DFT results

α-cristobalite SiO2(101) with 4.9 single silanols per nm², reaction O-Si(SiCl3)(OH)2* + H2O → O-Si(OH)3* + SiHCl3 (co-reactant's ligand exchange; following O-H* + Si2Cl6 → O-Si(SiCl3)Cl2* + HCl and then O-Si(SiCl3)Cl2* + H2O → O-Si(SiCl3)Cl(OH)* + HCl and then O-Si(SiCl3)Cl(OH)* + H2O → O-Si(SiCl3)(OH)2* + HCl; the grafted Si is bonded to one O of the surface; SiCl3 = trichlorosilyl), 1.63 nm² cell by transition-state theory on rev-vdW-DF2//r2SCAN+rVV10 (remark: r2SCAN+rVV10 missed its lab check on barriers; a higher saddle may lie on the way) => log10 of the rate of crossing the barrier in s⁻¹ (from the gas at 1 Torr, per free site, 100 °C) -3.8, log10 of the rate of crossing the barrier in s⁻¹ (from the gas at 1 Torr, per free site, 200 °C) -2.8, log10 of the rate of crossing the barrier in s⁻¹ (from the gas at 1 Torr, per free site, 300 °C) -2.1, log10 of the rate of crossing the barrier in s⁻¹ (from the gas at 1 Torr, per free site, 400 °C) -1.6, log10 of the rate constant of crossing the barrier in s⁻¹ (from the adsorbed state, 100 °C) -2.6, log10 of the rate constant of crossing the barrier in s⁻¹ (from the adsorbed state, 200 °C) 0.3
dimerized Si(100)-(2×1) with one terminal Si-H bond per dimer atom, etch step (*Si)2(*SiH)SiI + HI(g) → (*Si)(*SiH)SiI2 + *SiH (HI breaking the Si-Si back bond), A_cell = 1.18 nm² by transition-state theory on HSE06-D3(BJ)//r2SCAN+rVV10 with a ωB97M-V cluster correction (remark: r2SCAN+rVV10 missed its lab check on barriers; a lower path may exist) => log10 of the rate of crossing the barrier in s⁻¹ (from the gas at 1 Torr, per free site, 25 °C) -23.1, log10 of the rate of crossing the barrier in s⁻¹ (from the gas at 1 Torr, per free site, 250 °C) -12.0, log10 of the rate of crossing the barrier in s⁻¹ (from the gas at 1 Torr, per free site, 600 °C) -5.9, log10 of the rate constant of crossing the barrier in s⁻¹ (from the adsorbed state, 25 °C) -16.2, log10 of the rate constant of crossing the barrier in s⁻¹ (from the adsorbed state, 250 °C) -4.0
(100) face of germanium in the 2×1 reconstruction, with each dimer passivated by one OH and one H and OH confined to one side of the row, etch step (*Ge)2(*GeH)Ge(OH) + HF(g) → (*Ge)(*GeH)GeF(OH) + *GeH (HF breaking the Ge-Ge back bond), the Ge atom with initial neighbours O 1.80 Å, Ge 2.44 Å, Ge 2.45 Å, Ge 2.52 Å, cleaving its 2.44 Å bond, 1.28 nm² slab cell by transition-state theory on RPBE//r2SCAN+rVV10 (remark: r2SCAN+rVV10 missed its lab check on barriers) => log10 of the rate of crossing the barrier in s⁻¹ (from the gas at 1 Torr, per free site, 250 °C) -10.8, log10 of the rate of crossing the barrier in s⁻¹ (from the gas at 1 Torr, per free site, 600 °C) -5.5, log10 of the rate constant of crossing the barrier in s⁻¹ (from the adsorbed state, 25 °C) -17.1, log10 of the rate constant of crossing the barrier in s⁻¹ (from the adsorbed state, 250 °C) -4.3, log10 of the rate constant of crossing the barrier in s⁻¹ (from the adsorbed state, 600 °C) 2.6